DFT results

formula, space group, system, method, remark, result
Sr3CuPtO6, C2/c, -, r²SCAN, not the ground state, calculated width of the largest electronic gap close to E_F 1.112 eV; calculated energy of the lowest unoccupied state relative to the highest occupied state 1.078 eV
ordered Mg₀.₃₇₅Cd₀.₂₅Zn₀.₃₇₅S, Pm, "indium dopant on a magnesium site (site 3 of 3), substitution level 1/6", r²SCAN0, doubtful, calculated width of the largest electronic gap close to E_F 2.307 eV; total spin moment m_s of the cell 0.500 μ_B; maximum local spin moment 0.134 μ_B
Pb3TiSn2O9, P3m1, "Bi substituting for Pb (site 3 of 3), 1 in 6", TASK, -, calculated width of the largest electronic gap close to E_F 3.475 eV; calculated energy of the lowest unoccupied state relative to the highest occupied state 0.000 eV
CdRb₄Br₆, R3̄c, -, HISS+SOC, -, calculated width of the largest electronic gap close to E_F 4.927 eV; calculated energy of the lowest unoccupied state relative to the highest occupied state 4.927 eV